Computed values

An O atom (bonded to 2 Ga and 1 Zn; 2.78 Å from the defect) at interstitial H (charge -1; as H on metal; nearest metals Ga at 1.6 Å, Zn at 1.7 Å, Zn at 2.8 Å, Ga at 3.1 Å and Zn at 3.4 Å) in gallium zinc oxide (amorphous, 1 Ga per 2 Zn) was studied in HSE06 on r2SCAN geometries (remark: such values missed their lab check; a learned potential made the glass; usually not the lowest form at this charge; includes a lasting rearrangement of the glass), where its quadrupole coupling C_Q of ¹⁷O equals 5.33 MHz.

Within RPBE//rev-vdW-DF2, Ir(CH2CHCHCH)Cp adsorbed on Ir(100) (remark: the same calculation in rev-vdW-DF2 missed its lab check) is found to have a formation energy (against Ir(s), CH4(g) and H2(g)) of 9.73 eV.

A Be_Ga-Vac_As pair in AsGa (μ_tot(q = -1) = 1 μB, μ_tot(q = -2) = 0 μB) was studied in HISS (remark: one charge is never the lowest (negative U); the pair isn't bound at some charges; such values missed their lab check), where its relaxation energy (charge -1, from the geometry of charge -2) equals 0.58 eV and its relaxation energy (charge -2, from the geometry of charge -1) equals 0.59 eV.

Within optB88-vdW//rev-vdW-DF2, RuCl4 adsorbed on Ru/Si-terminated CsCl-type RuSi(110) precovered with 7.2 CH3 per nm² (lateral cell area: 0.97 nm²) (remark: the same calculation in rev-vdW-DF2 missed its lab check on clean surfaces; the surface itself rearranges; the layer rearranges into a higher form than its reference, and a lower one may exist) is found to have an adsorption energy (negative if bound) of -1.70 eV and a change in adsorption energy from the clean surface (positive if weaker) of 2.57 eV.